First-principles data

compound & space group & functional & result \\
\hline
Rh1 Sc1 Y1 Zn1 & F4̄3m & r2SCAN & wavelength (dip in reflectance) 540 nm; reflectance (dip in reflectance) 34 % \\
Au1 In1 Pt1 Sc1 & F4̄3m & r2SCAN & volume 18.3 Å³/atom \\
Ca1 F2 H1 K1 & P4/mmm & r2SCAN & quadrupole coupling size (Ca) 1.76 MHz; highest NQR line (Ca) 0.378 MHz; field gradient Vzz (H) 0.48 ×10²¹ V/m²; field gradient's asymmetry (H) 0.00; quadrupole coupling size (H) 0.033 MHz; highest NQR line (H) 0.025 MHz \\
TlLuBeS3 & Cmcm & r2SCAN & nearest neighbours (Be–S) 2.09 Å; nearest neighbours (Lu–S) 2.65 Å; nearest neighbours (Tl–S) 3.23 Å \\